| compound | symmetry | system | method | result |
|---|---|---|---|---|
| lanthanum iron gallium sulfide (La3FeGaS7) | P63 | - | r²SCAN | first-neighbor distance r(Ga–S) 2.24 Å; first-neighbor distance r(Fe–S) 2.52 Å; first-neighbor distance r(La–S) 2.88 Å |
| 2H-ScCuO2(21-30) | - | CuO2 termination above 2 Sc, from the bulk band edges | HSE06 | electron affinity (EA) 1.46 eV |